DFT results

aluminum nitride, Hf–C complex (Hf_{Al}–C_{N}), charge -1, spin 1/2, about Cs symmetry, nucleus: Al with 4 N at 1.85 to 1.90 Å, 3.2 Å from the atom with the most spin, mean of 2 alike; PBEsol on HSE06 geometries; quadrupole coupling constant CQ(²⁷Al) 2.12 MHz; Voronoi spin population of the atom 0.009 electrons
corundum (aluminum oxide), Zr–Ge complex (Zr_{Al}–Ge_{Al}), charge -1, spin 1/2, about C3 symmetry, nucleus: Al with 6 O at 1.79 to 1.99 Å, 2.99 Å from the atom with the most spin, mean of 3 alike; DD-PBE0 on HSE06 geometries; quadrupole coupling constant CQ(²⁷Al) -4.67 MHz; Voronoi spin population of the atom 0.001 electrons